Calculated properties

formula; space group; method; result
CsTiSn2Cl8; P-1, triclinic; r2SCAN+U+rVV10; "magnitude of the Ti spin magnetic moment with spin-orbit coupling 0.81 μB; net spin moment with SOC 1.00 μB per formula unit"
CrNiPt14; P4/mmm, tetragonal; r2SCAN; "magnitude of the Cr spin magnetic moment with spin-orbit coupling 2.98 μB; magnitude of the Ni spin magnetic moment with spin-orbit coupling 1.07 μB"